Computed values

formula & symmetry & method & remark & top zone-centre optical mode [1/cm] \\
\hline
SnPt2Y & P63/mmc & DFT-r2SCAN & without LO-TO splitting & 181 \\
CoBi3O7 & Ama2 & r²SCAN+U & without LO-TO splitting & 606 \\